Formula & Case & Theory & Remark & Mean length of the stretching bonds [Å] \\
\hline
(101)-oriented alpha-cristobalite SiO$_2$ with 4.9 Q3 Si-OH surface sites per nm² & band of the free O-H stretch of hydrogen-bonded OH2 bonded to Mg (one mode per cell) at the reacting site before the step Mg-O-H* + HfCl4 → Mg-O-HfCl3* + HCl (earlier: MgCp2 binds at O-H and loses Cp as CpH, then H2O replaces the grafted group's Cp with OH, releasing CpH), slab model with a cell area of 1.6 nm² & rev-vdW-DF2 & other bonds also changed, which the equation doesn't show & 0.971 \\